According to ωB97M-V//ωB97X-D3(BJ), cleavage of the CoO–F bond in gas-phase CoOF (remark: not checked against measurements) has a bond dissociation energy at 0 K of 4.92 eV.

At the B2GP-PLYP-D3(BJ)//ωB97X-D3(BJ) level, the gas-phase dissociation In(iPr)3 → In(iPr)2 + iPr (remark: not checked against measurements) shows a bond dissociation energy at 0 K of 2.18 eV.

According to PBE0-D3(BJ)//ωB97X-D3(BJ), the gas-phase dissociation SiMe3(tBu) → SiMe3 + tBu (remark: not checked against measurements) has a bond dissociation energy at 0 K of 3.27 eV.

At the r²SCAN-D4//ωB97X-D3(BJ) level, the gas-phase dissociation SH(NEt2) → SH + NEt2 (remark: not checked against measurements) shows a bond dissociation energy at 0 K of 2.24 eV.

According to PBE0-D3(BJ)//ωB97X-D3(BJ), the gas-phase dissociation SnH3(CF3) → SnH3 + CF3 (remark: not checked against measurements) has a bond dissociation energy at 0 K of 2.69 eV.

At the B2GP-PLYP-D3(BJ)//ωB97X-D3(BJ) level, the gas-phase dissociation Si(nPr)Cl3 → Si(nPr)Cl2 + Cl (remark: not checked against measurements) shows a bond dissociation energy at 0 K of 4.73 eV.

At the ωB97M-V//ωB97X-D3(BJ) level, the dissociation of gaseous C2F5CH=CH2 into CF3CFCHCH2 and F (parent molecule: 3,3,4,4,4-pentafluoro-1-butene) (remark: not checked against measurements) shows a bond dissociation energy at 0 K of 4.43 eV.

According to PBE0-D3(BJ)//ωB97X-D3(BJ), the gas-phase dissociation Ti(CH2SiMe3)Cl3 → Ti(CH2SiMe3)Cl2 + Cl (remark: not checked against measurements) has a bond dissociation energy at 0 K of 4.18 eV.

According to r²SCAN-D4//ωB97X-D3(BJ), cleavage of the VO–O bond in gas-phase VO2 (remark: not checked against measurements) has a bond dissociation energy at 0 K of 5.80 eV.

According to CCSD(T)//ωB97X-D3(BJ), the gas-phase dissociation NiMe → Ni + CH3 (remark: not checked against measurements) has a bond dissociation energy at 0 K of 2.60 eV.

At the PBE0-D3(BJ)//ωB97X-D3(BJ) level, the gas-phase dissociation CH2C≡CH → CHCCH + H (parent molecule: propargyl radical) (remark: not checked against measurements) shows a bond dissociation energy at 0 K of 3.95 eV.

At the ωB97M-V//ωB97X-D3(BJ) level, the gas-phase dissociation MgEt(OH) → MgEt + OH (remark: not checked against measurements) shows a bond dissociation energy at 0 K of 4.73 eV.

According to B2GP-PLYP-D3(BJ)//ωB97X-D3(BJ), the gas-phase dissociation GaMe2(PH3) → GaMe2 + PH3 (remark: not checked against measurements) has a bond dissociation energy at 0 K of 0.31 eV.

At the B2GP-PLYP-D3(BJ)//ωB97X-D3(BJ) level, the loss of NH2 from Ta(NH2)3 to give Ta(NH2)2 in the gas phase (remark: not checked against measurements) shows a bond dissociation energy at 0 K of 4.32 eV.

At the ωB97M-V//ωB97X-D3(BJ) level, the gas-phase dissociation InFCl2 → InFCl + Cl (remark: not checked against measurements) shows a bond dissociation energy at 0 K of 3.66 eV.

According to r²SCAN-D4//ωB97X-D3(BJ), the gas-phase dissociation TiCl3(OiPr) → TiCl3 + OiPr (remark: not checked against measurements) has a bond dissociation energy at 0 K of 4.29 eV.